{"compound": "α-alumina", "space_group": "No. 167", "system": "N_O-H_i associate, charge +1, spin 1/2, about C1 symmetry, nucleus: Al with 5 O at 1.83 to 1.94 Å, 1 N at 1.93 Å and 1 H at 2.06 Å, 1.93 Å from the atom with the most spin", "method": "r²SCAN on HSE06 geometries", "remark": "the isotropic part lacks core polarization", "isotropic ²⁷Al HFCC [MHz]": -18.8, "axial hyperfine coupling constant b of ²⁷Al with A∥ = a + 2b [MHz]": 1.49}
{"compound": "wurtzite AlN", "space_group": "P63mc", "system": "interstitial H next to interstitial H, charge -1, spin 1/2, about C3v symmetry, nucleus: Al with 4 N at 1.87 to 1.90 Å, 3.67 Å from the atom with the most spin, mean of 3 alike", "method": "r²SCAN on HSE06 geometries", "remark": "this charge is never the stable one; the isotropic part lacks core polarization", "isotropic ²⁷Al HFCC [MHz]": 3.71, "axial hyperfine coupling constant b of ²⁷Al with A∥ = a + 2b [MHz]": 0.43}